DFT results

perovskite KTaO3 with 6 Nb for Ta in 8 formula units, one quasi-random cell, stress-free, space group Cm, pseudocubic axes a ≤ b ≤ c; PBEsol on r2SCAN+rVV10 geometries (remark: this method missed its lab check; one mode may be slightly unstable); ion-clamped dielectric constant in the a direction: 5.60; b-axis optical permittivity: 5.60; ε∞ along c: 5.48
vacuum-separated Hf0.5Zr0.5O2 (101) slab containing 6 cation planes and constructed from the tetragonal structure (space group P42/nmc), indexed on a 3.6 × 3.6 × 5.2 Å cell, Hf and Zr in alternate planes, with 2 H2O taken up on each face, doped with 1 Sr for Hf and 1 O vacancy per 45 Å² cell, dopants in the outermost cation layer at the face with the higher vacuum level before doping; r2SCAN on r2SCAN+rVV10 geometries (remark: the same calculation in r2SCAN+rVV10 missed its lab check); E_seg relative to the middle of the film (negative means favorable): -1.475 eV per Sr
β-N4Si3, Hf_{Si}–O_{i}, charge state -1, total spin 1/2, approximate point group C1; PBEsol on HSE06 geometries (remark: this charge is never the stable one); sum of Hf atomic spin populations: -0.01 electrons; sum of N atomic spin populations: 0.54 electrons; sum of O atomic spin populations: 0.45 electrons; sum of Si atomic spin populations: 0.01 electrons
a-InGaZnO (In:Ga:Zn = 1:3:2), In atom (with a share of the trapped electrons; neighbours O at 2.15, 2.20, 2.31 and 2.61 Å; nearest metal In at 2.87 Å; 5.34 Å from the defect) at interstitial H (charge -1; as a hydroxyl; nearest metals Ga at 2.4 Å, Zn at 2.5 Å, In at 2.6 Å, Zn at 2.8 Å and Zn at 2.8 Å); DFT (r2SCAN) (remark: not checked against measurements; a learned potential made the glass; metals trap two of the electrons, and in HSE06 such forms are almost never as stable as charge +1; without the cell's charged background, about 0.2 eV higher per unit of positive charge; with the core hole its sign may differ); In 1s BE shift (initial state only) vs. mean In BE of the defect-free film: 0.55 eV; initial-state ΔBE(In 1s) vs. the same atom without the defect: 0.64 eV
Mo at the coincidence interface of Cu(111) with Ru(0001), substituting on the most compressed Cu site, one solute atom per 0.72 nm², matched at 13:12 surface cells, rotated by 16.1°, Ru strained by -2.7% and -2.7%; DFT (r2SCAN) (remark: not checked against measurements; an idealized interface, with no sites tried inside the Ru); energy change on moving the solute from a substitutional site in bulk Cu to the segregation site: -0.17 eV
short-circuited Co(0001)/Pca2_1-ZrO2(111)/Co(0001) heterostructure, monodomain layer 6 cation planes thick, abrupt junctions, hcp Co strained to be commensurate with it, P taken as the difference from cubic fluorite; HSE06 band edges on the r2SCAN+rVV10 line-up (remark: this method missed its lab check; an electrode reconstructed); electron barrier height for polarization directed away from the interface: 1.79 eV; Schottky barrier for electrons ΦBn (P toward the contact): 1.84 eV; hole SBH at the interface on the tail side of the polarization vector: 3.72 eV; p-type Schottky barrier with polarisation pointing towards the interface: 3.66 eV
Cl-substituted 2H-MoS2 (P63/mmc, 1% of S replaced, N_Cl = 3.7×10²⁰ cm⁻³), bulk layered crystal, periodic neutral dopants, undoped r2SCAN+rVV10 lattice, site symmetry m, no SOC; r2SCAN on r2SCAN+rVV10 geometries (remark: not checked against measurements; another form is close in energy, and other methods may prefer it); energy shift of the top of the valence band on doping, with the cores of the host atoms lined up: -0.008 eV; Bloch spectral weight of the VB edge: 99 %; Cl character of the VBM: 0.1 %; VBM spin splitting (minority − majority): 0.010 eV; CBM energy of the doped crystal relative to the pristine CBM, after alignment at the host cores: -0.016 eV; Bloch character retained by the conduction band edge: 85 %
a-In-Zn-O (cation ratio In:Zn = 1:5), 16 O atoms (those within 4 Å of the defect) at an O vacancy holding one H (charge -1; as H on metal; the missing O was bonded to 2 In and 1 Zn; nearest metals In at 1.7 Å, Zn at 1.8 Å, In at 2.6 Å, Zn at 2.8 Å and In at 3.0 Å); DFT (r2SCAN) (remark: not checked against measurements; a learned potential made the glass; it may ionize in a larger cell; metals trap two of the electrons, and in HSE06 such forms are almost never as stable as charge +1; without the cell's charged background, about 0.2 eV higher per unit of positive charge); average defect-induced change in the initial-state O 1s binding energy of the same atoms: -0.09 eV
3C-CSi, Au_{Si}, 3C polytype, charge +1, spin 1, about C1 symmetry, nucleus: C with 3 Si at 1.86 to 1.87 Å and 1 Au at 2.12 Å, with the most spin; DD-PBE0 on HSE06 geometries (remark: the ground state is unsure); isotropic ¹³C hyperfine coupling constant: 16.3 MHz; anisotropic ¹³C HFC A_aniso (A∥ = A_iso + 2A_aniso): 16.5 MHz; ∫(ρ↑ − ρ↓) dV over the atom's Voronoi cell: 0.372 electrons
alpha-phase Al2O3 with a clean exposed (1-102) plane, ordered monolayer of the thiol C8H18S (R-SH → RS* + H*, R = octyl, H* on a surface anion), coverage 2.74 molecules nm⁻², 2 per surface cell; BEEF-vdW on rev-vdW-DF2 geometries (remark: this kind of calculation missed its lab check; such changes were mostly too negative); work function shift ΔΦ on coating (vacuum-level step, excluding band bending): 0.08 eV
Sn_6 on Ru(0001) with every fcc hollow filled by H, lowest-lying isomer found, unreacted with the support; RPBE (remark: the same calculation in r2SCAN+rVV10 missed its lab check; includes the adatoms' reaction with the surface's H; a larger cell may hold a lower, longer shape; rests on an intact structure that is metastable against reacting with the surface); Eb/n relative to isolated adatoms (positive = attractive): -0.17 eV; E_(N−1) + E1 − EN (adsorbed clusters and isolated adatom): -0.88 eV
B2Hf (P6/mmm, no. 191), V_Hf–O complex; PBEsol on rescaled r2SCAN geometries (remark: not checked against measurements); log10 of the vacancy-to-host-atom ratio at which half of the oxygen is trapped at 100 °C: -27.3; log10 of the vacancy-to-host-atom ratio at which half of the oxygen is trapped at 400 °C: -15.7; log10 of the vacancy-to-host-atom ratio at which half of the oxygen is trapped at 800 °C: -10.4
adsorbed Rh(C2H4)2(acac) on rhodium (211) carrying 4.5 Si adatoms/nm², 1.78 nm² cell, acac: acetylacetonate; r2SCAN+rVV10//rev-vdW-DF2 (remark: the same calculation in rev-vdW-DF2 missed its lab check on clean surfaces; the slab's lower magnetic state isn't used; it binds differently on the clean surface); change in E_ads with respect to the pristine surface (positive = less strongly bound): -0.39 eV
C11b WSi2 with Mg substituted on W sites at the (112)[1-10] symmetric tilt grain boundary, solute on the most highly compressed W site, 0.82 nm² of boundary per solute atom; DFT (r2SCAN) (remark: not checked against measurements); bulk-to-segregation-site energy difference for the solute, substitutional in bulk WSi2 as reference (negative = exothermic segregation): -0.25 eV
a-InGaZnO (In:Ga:Zn = 3:2:1), Zn atom (bonded to 5 O at 1.98 to 2.30 Å), quenched sample no. 5, free of defects; DFT (r2SCAN) (remark: such values missed their lab check; a learned potential made the glass); ⁶⁷Zn quadrupole coupling C_Q (eQV_zz/h): 18.5 MHz; quadrupolar asymmetry parameter ηQ: 0.06
fluorinated monoclinic ZrO2(-111), with 18.0 F per nm², ligand transfer F* + AlCl(CH3)2 → CH3* + AlFCl(CH3), which hands CH3 to a top Zr atom (originally bonded to 5 F and 3 O; already with 1 CH3 in place of as many F), 1.33 nm² cell; RPBE//r2SCAN+rVV10 (remark: not checked against measurements; the starting surface has a lower form; the surface is metastable, as it has a lower form); adsorption energy before reaction (negative if bound): -0.09 eV; energy of the separated products relative to the separated reactants: 0.86 eV